DFT results

ordered GaSe₀.₅S₀.₅, sheet, uniaxially strained by +2% along a shortest lattice vector, transverse dimensions unchanged by DFT-PBE -> strain energy 2.398 meV atom⁻¹, 2D uniaxial stress σ (positive in tension) 1.407 N/m, hole conductivity effective mass (directional harmonic mean) 2.993 m_0